With r2SCAN, we obtain for Cu6AuZn2 [C2/m] a mean atoms-in-molecules (AIM) basin volume for Cu of 11.9 Å3, a mean atoms-in-molecules (AIM) basin volume for Au of 18.7 Å3 and a mean atoms-in-molecules (AIM) basin volume for Zn of 11.6 Å3.

With r2SCAN+U, we obtain for the lithium strontium plutonium bromide LiSrPuBr6 [P-31c] a net magnetic moment μ of 0.6 μ_B/atom.

Calculations on Y2Au2Ga3 intermetallic [C2/m] with r2SCAN yield a product of resistivity and electron mean free path along the least favourable axis of 24.4 ×10⁻¹⁶ Ω m².

Calculations on LaPd3Au9 intermetallic [C2/m] with r2SCAN yield an ε1 at 633 nm of -2.4 and an absorptive part ε2 of the complex permittivity for 633 nm light of 19.

With r2SCAN, we obtain for Zr4MoAl3 intermetallic [P4/mmm] a ratio of absorption cross-section to particle volume for a small sphere suspended in water at wavelengths of 400 to 700 nm of 11 μm²/μm³ and a ratio of absorption cross-section to particle volume for a small sphere suspended in water at wavelengths of 700 to 1350 nm of 3.7 μm²/μm³.

With r2SCAN+rVV10 shifted to the HSE06 gap, we obtain for CH6N5NaO3 [C2/c] a direct absorption onset at α = 1 μm⁻¹ of 5.04 eV, a calculated offset of the absorption onset above the band gap of 0.03 eV, a direct absorption onset at α = 10 μm⁻¹ of 5.37 eV, a direct optical absorption coefficient α at λ = 589 nm of 0.00 per μm and a η_max of an ideal 0.5 μm thick solar cell (direct transitions only) of 0.0 %.

With r2SCAN, we obtain for BaZnIn3 intermetallic [I4mm] an abs(CQ) for Zn of 3.50 MHz and a highest ν_NQR(Zn) of 1.05 MHz.

With r2SCAN, we obtain for La3Pt8Sn intermetallic [R3m] a product of resistivity and electron mean free path along the least favourable axis of 28.4 ×10⁻¹⁶ Ω m².

Calculations on RbIBr4 [C2/c] with r2SCAN+rVV10 yield an electron occupation of the 4p subshell per rubidium atom of 6.0, an occupied Rb 4p band center relative to the valence band maximum of -9.50 eV, an electron occupation of the 5p subshell per iodine atom of 4.2, an electron occupation of the 4p subshell per bromine atom of 5.4 and an occupied Br 4p band center relative to the valence band maximum of -1.47 eV.

With r2SCAN shifted to the HSE06 gap, we obtain for the barium copper zinc fluoride BaCuZnF7 [P2_1/c] an index of refraction at 589 nm along a principal axis tilted 28° from a of 1.70, a refractive index along the b axis at 589 nm of 1.71 and a principal refractive index at 589 nm (axis inclined 31° to c) of 1.73.

With HSE06, we obtain for Ti4CN3 [P2/c] a calculated bandgap of 0.0 eV.

With r2SCAN+U, we obtain for the manganese iron oxide Mn2FeO5 [Cmcm] (remark: metallic, and in good metals electrons carry most of the heat) a K/μ of 2.45, a speed of longitudinal sound waves of 7.47 km/s, a transverse elastic wave velocity vt of 3.84 km/s, an average speed of sound of 4.30 km/s, a θ_Debye of 575 K and a minimum lattice contribution to the thermal conductivity of 1.7 W/(m K).